The (110) face of B2 KCl (Pm-3m) (10.6 Å slab) was studied in PBEsol, where its calculated smallest direct gap equals 4.351 eV. Experimentally, bulk KCl (rocksalt, Fm-3m) has a band gap of 8.4 eV.